Computed values

| Formula | Theory | Remark | Result |
|---|---|---|---|
| a-Ge-Se-As (38 at.% Se and 23 at.% As, balance Ge) | r2SCAN+rVV10 | a learned potential made the glass | density (d) 4.708 g cm⁻³; Young's modulus (Y) 29.8 GPa; ⟨CN⟩ 3.02; mean nearest-neighbour bond distance 2.460 angstrom; formation energy per atom -0.0630 eV per atom |
| a-Ge-Te-Se (32 at.% Te and 30 at.% Se, balance Ge) | r2SCAN+rVV10 | a learned potential made the glass | density (d) 4.935 g cm⁻³; Young's modulus (Y) 22.3 GPa; ⟨CN⟩ 2.78; mean nearest-neighbour bond distance 2.539 angstrom; formation energy per atom -0.0591 eV per atom |
| a-Se-As-Ge (28 at.% As and 5 at.% Ge, balance Se) | r2SCAN+rVV10 | a learned potential made the glass | density (d) 4.365 g cm⁻³; Young's modulus (Y) 14.4 GPa; ⟨CN⟩ 2.39; mean nearest-neighbour bond distance 2.410 angstrom; formation energy per atom -0.0502 eV per atom |
| amorphous lanthanum hafnium yttrium tantalum oxide (Hf/(La+Hf+Y+Ta) = 0.2, Y/(La+Hf+Y+Ta) = 0.16, Ta/(La+Hf+Y+Ta) = 0.14) | r2SCAN+rVV10 | a learned potential made the glass | density (d) 6.996 g cm⁻³; Young's modulus (Y) 98.8 GPa; mean cation coordination number 6.49; mean nearest-neighbour bond distance 2.324 angstrom; formation energy per atom -3.68 eV per atom |
| amorphous indium zinc tin hafnium oxide (Zn/(In+Zn+Sn+Hf) = 0.24, Sn/(In+Zn+Sn+Hf) = 0.1, Hf/(In+Zn+Sn+Hf) = 0.05) | r2SCAN+rVV10 | a learned potential made the glass | density (d) 6.794 g cm⁻³; Young's modulus (Y) 108 GPa; mean cation coordination number 5.32; mean nearest-neighbour bond distance 2.112 angstrom; formation energy per atom -1.85 eV per atom |
| a-IGTO (Sn:In:Ga = 53:32:15) | r2SCAN+rVV10 | a learned potential made the glass | density (d) 6.453 g cm⁻³; Young's modulus (Y) 120 GPa; mean cation coordination number 5.60; mean nearest-neighbour bond distance 2.071 angstrom; formation energy per atom -1.79 eV per atom |
| amorphous indium silicon gallium oxide (Si/(In+Si+Ga) = 0.28, Ga/(In+Si+Ga) = 0.21) | r2SCAN+rVV10 | a learned potential made the glass | density (d) 5.291 g cm⁻³; Young's modulus (Y) 102 GPa; mean cation coordination number 5.00; mean nearest-neighbour bond distance 1.986 angstrom; formation energy per atom -2.19 eV per atom |
| amorphous tantalum bismuth aluminum oxide (Bi/(Ta+Bi+Al) = 0.29, Al/(Ta+Bi+Al) = 0.1) | r2SCAN+rVV10 | a learned potential made the glass | density (d) 7.841 g cm⁻³; Young's modulus (Y) 79.1 GPa; mean cation coordination number 5.65; mean nearest-neighbour bond distance 2.067 angstrom; formation energy per atom -2.66 eV per atom |
| a-Se-Ge-Sb-Ga (24 at.% Ge, 10 at.% Sb and 8 at.% Ga, balance Se) | a learned potential | - | mass per unit volume 4.707 g cm⁻³; total atom concentration 35.00 atoms/nm³; ⟨r⟩ 2.888 |
| a-Ti-Zr-O (cation ratio Ti:Zr = 76:24) | r2SCAN+rVV10 | a learned potential made the glass | density (d) 4.319 g cm⁻³; Young's modulus (Y) 118 GPa; mean cation coordination number 5.92; mean nearest-neighbour bond distance 1.996 angstrom; formation energy per atom -3.38 eV per atom |
| a-Ni-N-W (39 at.% N and 10 at.% W, balance Ni) | r2SCAN | a learned potential made the glass | density (d) 7.534 g cm⁻³; ⟨CN⟩ 7.61; mean nearest-neighbour bond distance 2.310 angstrom; formation energy per atom 0.0954 eV per atom |
| amorphous tantalum silicon hafnium oxide (Si/(Ta+Si+Hf) = 0.34, Hf/(Ta+Si+Hf) = 0.15) | r2SCAN+rVV10 | a learned potential made the glass | density (d) 5.905 g cm⁻³; Young's modulus (Y) 76.0 GPa; mean cation coordination number 4.94; mean nearest-neighbour bond distance 1.869 angstrom; formation energy per atom -3.07 eV per atom |
| a-Se-Ge (13 at.% Ge, balance Se) | r2SCAN+rVV10 | a learned potential made the glass | density (d) 4.188 g cm⁻³; Young's modulus (Y) 12.0 GPa; ⟨CN⟩ 2.26; mean nearest-neighbour bond distance 2.370 angstrom; formation energy per atom -0.0276 eV per atom |
| a-Se-As (47 at.% As, balance Se) | r2SCAN+rVV10 | a learned potential made the glass | density (d) 4.409 g cm⁻³; Young's modulus (Y) 14.7 GPa; ⟨CN⟩ 2.47; mean nearest-neighbour bond distance 2.435 angstrom; formation energy per atom -0.0240 eV per atom |
| a-HfSiON (19.7 at.% Hf, 14.9 at.% Si, 57.5 at.% O and 7.8 at.% N) | r2SCAN+rVV10 | a learned potential made the glass | density (d) 6.566 g cm⁻³; Young's modulus (Y) 121 GPa; mean cation coordination number 5.29; mean nearest-neighbour bond distance 1.968 angstrom; formation energy per atom -3.11 eV per atom |
| amorphous aluminum hafnium oxide (Hf/(Al+Hf) = 0.47) | r2SCAN+rVV10 | a learned potential made the glass | density (d) 6.662 g cm⁻³; Young's modulus (Y) 149 GPa; mean cation coordination number 5.49; mean nearest-neighbour bond distance 1.974 angstrom; formation energy per atom -3.48 eV per atom |